First-principles data

Compound	Symmetry	Method	Density [g/cm³]	Mean distance to the nearest neighbour [Å]	Lattice constant a [Å]	Lattice constant b [Å]	Lattice constant c [Å]	Mean distance from Te to its 4 nearest neighbours [Å]	experimental value
TeSeO4	C2221, no. 20	r2SCAN	5.153	1.785	6.684	6.979	7.476	2.026	TeSeO4 (Cc): density 4.927 g/cm³ (X-ray diffraction)